shorted capacitor of monoclinic (P21/c) HfO2 (001) between Si-ended CoSi2(001) electrodes, 8 cation planes thick, clamped to the polar phase's lattice, twofold axis a along the polar phase's long axis, fluorite-type CoSi2 strained to fit the film, abrupt single-domain model by HSE06 band edges on the r²SCAN+rVV10 line-up (remark: this method missed its lab check; the electrode is strained by up to 5.6%) → electron barrier (mean of both interfaces) 1.25 eV, hole barrier (mean of both interfaces) 4.48 eV
AlN, interstitial boron atom by DFT-r2SCAN → Bader charge of the B atom (defect charge -3) -2.18 e